[PBEsol+SOC] rock-salt CaO (space group Fm-3m), Si substituting for O, 1 in 16: total spin moment ms of the cell = 1.998 μB, largest atomic spin magnetic moment = 0.481 μB, maximum magnitude of the site-projected orbital moment = 0.023 μB
[HSEsol] TiZrHfS6, chlorine on the sulfur site (Cl_S) (next to 2 Hf and 1 Zr) in a sheet, Cl doping level: 5.56%: total spin moment ms of the cell = 1 μB, largest atomic spin magnetic moment = 0.333 μB
[r²SCAN] lithium niobite (LiNbO2), cerium on the niobium site (Ce_Nb), substituted fraction x = 1/8 (remark: doubtful: the moment doesn't fit the electron count, so bands are partly filled on this k-mesh): total spin moment ms of the cell = 0.874 μB, largest atomic spin magnetic moment = 0.160 μB
[r²SCAN] RbScTl2I6 (space group R3), neutral I vacancy (site 2 of 2), 30-atom cell: total spin moment ms of the cell = 1 μB, largest atomic spin magnetic moment = 0.492 μB